Simulation summary

Formula	Symmetry	System	Method	Total magnetic moment per atom [Bohr magnetons per atom]
hexagonal C2Fe4SeSn	P-6m2	in the V4SnC2Se lattice	rMS-RPBEl	0.69